Calculated properties

* hydrogenated amorphous silicon carbonitride (SiCN:H) with 39% H (modelled as Si36N22C28H54), reaction Si-H + NH3 → Si-NH2 + H2 of one molecule with one Si-H bond, at one 1.49 Å bond picked for a low product, with the attacked Si bonded to 1 H, 2 N and 1 C, and the leaving H to 1 Si: r²SCAN+rVV10 (remark: not checked against measurements; the glass is a bond-switching model) energy of the pre-reaction complex relative to the gas-phase molecule and the bare glass -0.32 eV